First-principles data

Task: estimate the SOGGA result for a sheet of MnCoNiSe3 (space group P21/m, monoclinic) (N = 2 layers) (remark: doubtful).
Answer: electron work function 4.77 eV

Q: What does DFT (LDA) give for Rb3TaS2Se2 (space group Fmm2, orthorhombic)?
A: The volume is 31.3 Å³ per atom.

Task: estimate the MACE-MPA-0 (machine-learned potential) result for YAuAl (space group Pnma).
Answer: volume 21.1 Å³ per atom

Q: What does WC give for the (0001) surface of Li2NiO2 (space group P-3m1) (14.8 Å film)?
A: The ionization energy is 2.33 eV.

Task: estimate the DFT-HSE06 result for the HgSe(100) surface (space group Pmn21, orthorhombic) (film thickness 3.9 Å).
Answer: ionization energy 5.54 eV
In the lab, HgSe (F-43m) shows an ionisation energy of 5.8 eV (photoelectric threshold).

Task: estimate the PBEsol0 result for neutral v_{Se} in ScSeS (space group P-1, triclinic) (simulation box of 36 atoms).
Answer: theoretical largest spacing between adjacent energy levels near the Fermi level 2.345 eV and theoretical occupied-unoccupied gap 2.345 eV

Q: What does DFT (LDA) give for a sheet of MnTe2S6 (space group C2/m, monoclinic) (N = 2 layers)?
A: The CBM depth below vacuum is 5.71 eV.

Q: What does WC give for the (10-10) surface of Sr2Ni3 (space group P-3m1) (7.0 Å film)?
A: The surface formation energy is 1.56 J/m².

Task: estimate the DFT-HSE06 result for the Ir2InGa(110) surface (space group P4/mmm, tetragonal) (film thickness 8.4 Å) (remark: doubtful: it includes the strain energy of another functional's geometry).
Answer: surface formation energy 1.80 J/m²

Task: estimate the mBEEF result for Bi_{Sn} in Cu2Sn (space group P4/nmm, tetragonal) (1/8 substitution) (remark: doubtful: it includes the strain energy of another functional's geometry).
Answer: substitutional energy 0.42 eV

Task: estimate the HSE12s result for the YZn2Ga2(100) surface (space group P4/nmm, tetragonal) (film thickness 8.1 Å) (remark: doubtful: it includes the strain energy of another functional's geometry).
Answer: surface formation energy 1.17 J/m²

Task: estimate the vdW-DF2 result for the SrLaCo(001) surface (space group Cmcm, orthorhombic) (film thickness 9.8 Å).
Answer: DOS within ~0.2 eV of EF 1.086 states/eV per atom

Task: estimate the revTPSS result for P_{Se} (site 4 of 8) in a sheet of Hf3Zr2S2Se8 (12.5% P doping).
Answer: electron work function 5.97 eV

Task: estimate the DFT-PBEsol result for the (110) surface of AgCu3 (space group P4/mmm) (9.5 Å film).
Answer: DOS within ~0.2 eV of EF 0.290 states/eV per atom

Task: estimate the DFT-PBEsol result for O_{N} in Ti4WC4N (space group R-3m, rhombohedral) (1/4 substitution).
Answer: DOS within ~0.4 eV of EF 0.336 states/eV per atom

Q: What does MACE-MPA-0 (machine-learned potential) give for Na3LiNpO5 (space group Cm, monoclinic)?
A: The volume is 13.1 Å³ per atom.

Q: What does DFT (LDA) give for a (100) film of YMnSiN (about 7 Å thick (on the ordered crystal's own axes))?
A: The DOS within ~0.2 eV of EF is 0.520 states/eV per atom, the degree of spin polarisation around EF is -12.38 % and the maximum local spin moment is 2.951 μ_B.

Q: What does DFT-PBEsol give for Re_{Mn} in Y3Mn2Ni7 (space group C2/m, monoclinic) (1/6 substitution)?
A: The substitutional energy is 0.32 eV.

Task: estimate the DFT-PBEsol result for a (100) film of Fe3Ir (~8 Å thick ({0001} of the parent hexagonal lattice)) (remark: doubtful).
Answer: magnetization M 0.44 μB/atom

Q: What does DFT-HSE06 give for the (11-20) surface of MgHg3SeTe3 (space group R3m) (4.5 Å film)?
A: The CBM depth below vacuum is 3.52 eV.

Q: What does DFT-r2SCAN give for YAgPb2S4 (space group P2/m, monoclinic)?
A: The volume is 23.9 Å³ per atom.

Q: What does DFT-PBEsol give for the Mg4IrPtIn2(11-20) surface (space group P-6m2, hexagonal) (film thickness 6.9 Å)?
A: The surface formation energy is 1.11 J/m².

Q: What does DFT-r2SCAN give for a neutral P vacancy (site 5 of 6) in In3GaAl2P6 (space group Cm) (36-atom cell, from the pure elements)?
A: The energy of formation is 3.04 eV.

Task: estimate the DFT-PBEsol result for ZnIn2Se3S (space group Cm, monoclinic).
Answer: incompressibility 40 GPa